Simulation summary

[r²SCAN] Σ3 (22-1)/(001)[1-10] asymmetric tilt grain boundary in fcc Cu, tensile test normal to the boundary, 0 K, zero in-plane strain, 42-site bicrystal, min. width 2.5 Å, GB separation 13 Å, 450 eV cutoff, strain defined on the clean bicrystal length: distance between the Cu-Cu neighbours that the load stretches most (at 0% strain) = 2.64 Å, radius of the largest void, to the nearest nucleus (at 0% strain) = 1.8 Å
[r2SCAN+rVV10 on rev-vdW-DF2 geometries] bare Ni(111), ordered monolayer of the carboxylic acid C5H10O2 (R-COOH → RCOO* + ½ H2, R = butyl), 5.5 molecules per nm², 2 per cell (remark: not checked against measurements): reaction energy per molecule (from the uncoated surface and the gas, negative if favourable) = -1.43 eV, work function of the uncoated surface = 5.02 eV